Simulation summary

compound  case  theory  remark  result
clean Si(111)-(2×2) adatom reconstruction  reaction SnH4(g) → SnH3* + H* (dissociative adsorption; SnH3 goes to the Si adatom and H to the Si rest atom) at an adatom and the nearest rest atom (bare Si and bare Si), 1.54 nm² cell  RPBE//r²SCAN+rVV10  r2SCAN+rVV10 missed its lab check on barriers; a barrierless path may exist; a lower path may exist  activation energy from the adsorbed state 0.08 eV; saddle-point energy relative to the separated reactants 0.18 eV; overall activation energy, largest rise from any state to a later one 0.18 eV
F-terminated α-cristobalite SiO2(101) (4.9 F nm⁻²)  etch step (*O)3SiF + H2O(g) → (*O)2SiF(OH) + *OH (H2O breaking the Si-O back bond), 1.63 nm² cell  r²SCAN+rVV10  this method missed its lab check on barriers  activation energy from the adsorbed state 1.24 eV; relative TS energy (separated reactants = 0) 0.89 eV; backward activation energy E_a,b 0.60 eV; overall activation energy (maximum energy increase from any state to any subsequent state) 1.24 eV